At the DFT-PBEsol level, monoclinic Cu8AgAu (space group P2/m, No. 10) shows a ΔEf of 0.07 eV per atom.